monoclinic InO6Sc3 (space group Cm, #8), zinc substituting for scandium (site 1 of 3), 11.1% Zn doping | HSEsol | calculated widest gap near the Fermi level 4.151 eV | calculated gap between filled and empty levels 0.641 eV | net spin moment of the cell 1 μB | largest spin moment on one atom 0.238 μB
rhombohedral C7Nb2Ta2V3 (space group R-3m, #166), lead substituting for vanadium (site 2 of 2), 16.7% Pb doping | DFT (PBEsol) | density of states within about 0.4 eV of the Fermi level 0.416 states/eV per atom
tetragonal O5Sc4 (space group I4/m, #87), (001)-oriented surface, film 4.3 angstroms in thickness | DFT (r2SCAN) | surface energy 1.05 J/m²
Mn2Al3Ga3 (space group C222) | optB86b-vdW | density of states within about 0.4 eV of the Fermi level 0.428 states/eV per atom | spin polarisation near the Fermi level 32.43 % | largest spin moment on one atom 2.120 μB
orthorhombic yttrium(III) selenide (space group Fddd, #70) | hybrid DFT (HSE06) | formation energy -2.17 eV per atom
tetragonal AlNNiSc (space group P4/nmm, #129) | PET-OMat-S (machine-learned potential) | formation energy -0.97 eV per atom
monoclinic Hf2Se8TiZr (space group C2/m, #12), vanadium substituting for hafnium, sublattice concentration 1/8 | r2SCAN+rVV10 (remark: doubtful: it includes the strain energy of another functional's geometry) | substitution energy 2.41 eV
tetragonal Ba2MnO2S4Sr (space group I4/mmm, #139) | DFT (PBEsol) | formation energy -1.56 eV per atom
hexagonal N4Nb2TaV (space group P-6m2, #187), (11-20)-oriented surface, film 5.8 angstroms in thickness | PBEsol+DMFT | largest lasting moment of a d shell in the paramagnet 0.679 μB | largest instantaneous moment of a d shell 1.836 μB | mass enhancement of the quasiparticles 1.307
triclinic Mg2Pb2Se3Te (space group P1, #1), neutral magnesium monovacancy (next to 5 Se and 1 Te), supercell of 32 atoms | DFT (r2SCAN) | mean outward shift of the defect site's first shell of neighbours 0.234 Å | largest shift of a host atom 0.783 Å
hexagonal scandium monotelluride (space group P63/mmc, #194), (11-20)-oriented surface, film 6.1 angstroms in thickness | HISS | calculated band gap 0.00 eV
triclinic Au2Bi2Ge (space group P-1, #2), (010)-oriented surface, film 12.0 angstroms in thickness | DFT (PBEsol) | work function 4.12 eV
monoclinic Fe5Ni (space group C2/m, #12), (010)-oriented surface, film 14.6 angstroms in thickness | vdW-DF2 (remark: not the ground state) | density of states within about 0.2 eV of the Fermi level 1.703 states/eV per atom | spin polarisation near the Fermi level 0.82 % | largest spin moment on one atom 2.618 μB
rhombohedral AsGa7P6 (space group R3m, #160), germanium substituting for gallium (site 6 of 7), sublattice concentration 1/21 | DFT (PBEsol) (remark: doubtful: it relaxed to a cell whose proportions differ from the given one's by over 8%) | substitution energy 1.57 eV
cubic Ba4LiO12Ta3 (space group Im-3m, #229), neutral tantalum monovacancy, supercell of 40 atoms | hybrid DFT (HSE06) | calculated gap between filled and empty levels 0.184 eV | net spin moment of the cell 5 μB | largest spin moment on one atom 0.827 μB
rhombohedral I6Na2Tc (space group R-3, #148) | DFT (LDA) | density of states within about 0.4 eV of the Fermi level 0.835 states/eV per atom